Simulation summary

We ran DFT (r2SCAN) on BaAc$_2$S$_4$ in #122 and found that its net moment is 0.00 μB/atom.
We ran DFT (r2SCAN) on RbAgSiP$_2$ in #69 and found that its energy of formation is -0.33 eV/atom.